First-principles data

Within DFT (r2SCAN), La₅Pb₃As (space group P6₃/mcm) is found to have a cell volume per atom of 33 Å³/atom.
CaF₂·6H₂O (space group R3̄) was studied in r2SCAN+D3, where its crystal density equals 1.93 g/cm³ and its energy relative to the most stable decomposition products equals 24 meV/atom.